{"compound": "HfZrO4", "space_group": "Pc", "system": "F on O's site next to interstitial H, an ordered alloy, in its lowest form at each charge", "method": "HSE06", "remark": "it may have changed its form; not checked against measurements", "E_form(ε_biax = -2%) − E_form(ε_biax = 0), (001) plane, q = 0 [meV]": -43}
{"compound": "InGaZnO4", "space_group": "P2/m", "system": "F on O's site next to Li on Zn's site, with its cations ordered, in its lowest form at each charge", "method": "HSE06", "remark": "the supercell may bias an open shell's anisotropy; a charge isn't stable at this strain; not checked against measurements", "change in defect formation energy at -2% biaxial strain in the (001) plane for charge state +1, with the Fermi level at the VBM [meV]": 34}
{"compound": "monoclinic Ga2O3", "system": "pair made of Si at the Ga position and an O self-interstitial, global-minimum configuration found for each charge state", "method": "HSE06", "remark": "it may have changed its form; not checked against measurements", "change in defect formation energy at -2% biaxial strain in the (001) plane for charge state -1, with the Fermi level at the VBM [meV]": 160}
{"compound": "MnP-type NiSi", "space_group": "Pnma", "system": "Mn on Ni's site", "method": "PBEsol", "remark": "it may have changed its form; not checked against measurements", "ΔE_f at -2% biaxial strain in the (001) plane [meV]": -127}
{"compound": "sinoite (Si2N2O)", "system": "N vacancy, global-minimum configuration found for each charge state", "method": "HSE06", "remark": "the same atoms are lower as another defect; the supercell may bias an open shell's anisotropy; it may have changed its form; not checked against measurements", "E_form(ε_biax = -2%) − E_form(ε_biax = 0), (001) plane, q = 0 [meV]": -407}